First-principles data

Mg2AgInSe4 in Cm, (010) surface, 8.5 Å film by BLYP (remark: doubtful: it includes the strain energy of another functional's geometry) => surface formation energy 0.28 J m-2
RuPtAl2 in P4/mmm, Au substituting for Pt, 1 in 8 by hybrid DFT (HSE06) => ΔE<sub>sub</sub> 2.09 eV
RhCo5Ni2 in Pmmn by DFT (PBEsol) => V/N 10.9 Å3/atom
Mn<sub>3</sub>V<sub>2</sub>Ta in #123, neutral point defect Vac<sub>Mn</sub> (next to 6 Mn, 4 Ta and 4 V), 24-atom cell by SG4 => N(E) within ~0.4 eV of E<sub>F</sub> 0.569 states/eV per atom
ordered YZn<sub>2</sub>Ga<sub>0.5</sub>Al<sub>1.5</sub> in #115, point defect Sn<sub>Ga</sub>, 1 in 4 by DFT (r2SCAN) => N(E) within ~0.4 eV of E<sub>F</sub> 0.215 states/eV per atom
4H(b)-TaSe<sub>2</sub>, point defect Au<sub>Ta</sub> (site 1 of 2), 6.25% Au by HSE06+D3(BJ) (remark: doubtful: the cells may differ in a second way, such as a distortion that only some of them made, so their differences needn't come from the stated change) => N(E) within ~0.4 eV of E<sub>F</sub> 0.402 states/eV per atom
ReSTe in #216, point defect Rh<sub>Re</sub>, 1 in 16 by DFT (LDA) (remark: doubtful: it includes the strain energy of another functional's geometry) => ΔE<sub>sub</sub> 0.89 eV
La2Pd3AuAs4 in C222, Y substituting for La, 1 in 6 by DFT (PBEsol) => N(E) within ~0.4 eV of E<sub>F</sub> 0.365 states/eV per atom
Rh<sub>3</sub>ScY<sub>2</sub> in #123, point defect Mg<sub>Sc</sub>, 1 in 4 by DFT (r2SCAN) => a 3.324 Å, c-axis lattice parameter 10.12 Å, mean dopant-site bond length (CN = 8) 2.829 Å, ΔV/V (per-atom volumes) -0.838 %
LiBaOH in P4/nmm, neutral Ba vacancy, 32-atom cell by DFT (LDA) (remark: doubtful: the moment doesn't fit the electron count, so bands are partly filled on this k-mesh) => calculated largest gap near E<sub>F</sub> 2.607 eV, calculated energy gap between occupied and unoccupied states 0.000 eV
AcFI<sub>2</sub>, freestanding sheet by DFT (r2SCAN) => a 4.452 Å, height difference Δz between the highest and lowest atoms 4.540 Å
Ti<sub>5</sub>Te<sub>4</sub> in #87, point defect Co<sub>Ti</sub> (12-fold site), 6.67% Co by hybrid DFT (HSE06) => total spin magnetic moment of the cell 4.915 μ_B, largest local magnetic moment (spin contribution) 1.947 μ_B
Si<sub>3</sub>C in #187, (11-20) face, 5.1 Å film by DFT (PBEsol) (remark: doubtful) => N(E) within ~0.2 eV of E<sub>F</sub> 0.367 states/eV per atom
BaGe7P12 in R-3 by hybrid DFT (HSE06) => enthalpy of formation -0.21 eV/atom
CuPdHf in #129, point defect Ni<sub>Pd</sub>, 1 in 8 by hybrid DFT (HSE06) => ΔE<sub>sub</sub> 0.90 eV
Al<sub>2</sub>Ga<sub>2</sub>NP<sub>3</sub> in #160, (11-20) face, 7.3 Å film by HISS (remark: doubtful: it includes the strain energy of another functional's geometry) => surface formation energy 0.61 J m-2
FeCsI<sub>2</sub>Br in #12 by PBEsol+DMFT => largest lasting magnetic moment of any d shell in the paramagnetic regime 3.825 μ_B, max. instantaneous d moment 3.851 μ_B
Sc<sub>8</sub>CN<sub>3</sub>S<sub>3</sub> in #166 by DFT (r2SCAN) => N(E) within ~0.4 eV of E<sub>F</sub> 0.344 states/eV per atom
InSeO3F(010) surface in P2_1/m, 10.2 Å film by HSE03 => calculated minimum direct energy gap 4.855 eV
ZnSr<sub>2</sub>Ba in #99, neutral point defect Ba<sub>Sr</sub> (12-fold site), 32-atom cell by optB88-vdW => N(E) within ~0.4 eV of E<sub>F</sub> 1.041 states/eV per atom
ordered Mg<sub>0.125</sub>Cd<sub>0.375</sub>Zn<sub>0.5</sub>O in #6, point defect Ga<sub>Cd</sub> (site 3 of 3), 1 in 6 by hybrid DFT (HSE06) => calculated largest gap near E<sub>F</sub> 1.569 eV, calculated energy gap between occupied and unoccupied states 0.000 eV
Hf3Zr9O4 in R32, neutral O vacancy (next to 3 Hf and 3 Zr), 32-atom cell by N12 => N(E) within ~0.4 eV of E<sub>F</sub> 0.683 states/eV per atom
SnZnCu<sub>2</sub>S<sub>4</sub> in #82, point defect Te<sub>S</sub>, 1 in 16 by r2SCAN0 => calculated largest gap near E<sub>F</sub> 2.076 eV, calculated energy gap between occupied and unoccupied states 2.076 eV
InAl2AsSb2 in Imm2, (010) surface, 6.5 Å film by DFT (PBEsol) => electron affinity (EA) 4.98 eV
MoMnGaC in P-3m1, (11-20) surface, 5.9 Å film by DFT (r2SCAN) => mean nearest-neighbour distance 2.138 Å, film thickness measured between the outermost atomic centers 4.865 Å, shortest nearest-neighbor distance 1.940 Å
AlAg<sub>2</sub>BSe<sub>4</sub> in #82 by MACE-MPA-0 (machine-learned potential) => second-order elastic constant C<sub>44</sub> 18.84 GPa, VRH Poisson's ratio 0.375, polycrystalline longitudinal elastic wave velocity v<sub>l</sub> 3.893 km s⁻¹, transverse elastic wave velocity in the polycrystal 1.740 km s⁻¹, θ<sub>D</sub> from elastic constants 207.0 K
InZnTi<sub>4</sub>O<sub>2</sub> in #187, neutral point defect V<sub>Ti</sub> (site 2 of 2), 32-atom cell by DFT (LDA) => N(E) within ~0.4 eV of E<sub>F</sub> 0.636 states/eV per atom
NiSr<sub>2</sub>O<sub>3</sub>Cl in #129 by PBEsol+DMFT => largest lasting magnetic moment of any d shell in the paramagnetic regime 0.920 μ_B, max. instantaneous d moment 1.448 μ_B, quasiparticle mass enhancement 2.829
Ga<sub>2</sub>Mg<sub>5</sub>Ca in #71, (010) face, 12.6 Å film by hybrid DFT (HSE06) (remark: doubtful: it includes the strain energy of another functional's geometry) => surface formation energy 0.74 J m-2
Rh<sub>4</sub>YSr<sub>2</sub>Sb<sub>3</sub> in #115, neutral point defect V<sub>Rh</sub> (site 3 of 3), 30-atom cell by DFT (PBEsol) => N(E) within ~0.4 eV of E<sub>F</sub> 0.649 states/eV per atom
Sr2Au6Ge3 in P31m, neutral Au vacancy (3-fold site), 33-atom cell, from the pure elements by hybrid DFT (HSE06) (remark: doubtful: it includes the strain energy of another functional's geometry) => formation energy E<sub>f</sub> 1.30 eV
Cd4SeSTe2 in I-4 by Stillinger-Weber (force field) => G<sub>H</sub> 25.85 GPa, polycrystalline Young's modulus (Hill) 65.88 GPa, highest Γ-point phonon frequency of the simulation cell 339.7 cm^-1, E<sub>mix</sub> (ref. Cd<sub>2</sub>SeTe and Cd<sub>2</sub>STe, both I-42d) 0.466 meV per atom, VRH Poisson's ratio 0.274, polycrystalline longitudinal elastic wave velocity v<sub>l</sub> 3.829 km s⁻¹